First-principles data

Ir at the Mo(110)/α-Al₂O₃(0001) coincidence interface with Al-terminated α-Al₂O₃ (most favorable segregation site, 1 solute per 0.77 nm², supercell with 11:4 surface cells, rotation angle 7.1°, in-plane strains in Al₂O₃ of 2.4% and -3.9%) was studied in r²SCAN (remark: an idealized interface, with no sites tried inside the Al2O3), where its shortest Ir-Mo distance from the solute equals 2.68 Å, its shortest Ir-Al distance from the solute equals 2.74 Å, its shortest Ir-O distance from the solute equals 3.62 Å, its Bader charge of the Ir solute equals -1.73 e and its Voronoi volume of the Ir solute equals 17.2 Å³.